{"compound": "Ba3Y2O6", "space_group": "I4/mmm", "system": "(001) surface, ending in O over Ba, from the bulk band edges", "method": "HSE06", "ionisation energy [eV]": 4.99}
{"compound": "tetragonal Pb2Cu(OH)4Cl2", "space_group": "#99", "system": "(102)-oriented surface, terminated by 2 H, with Cl beneath, from the bulk band edges", "method": "r2SCAN+rVV10", "ionisation energy [eV]": 5.69}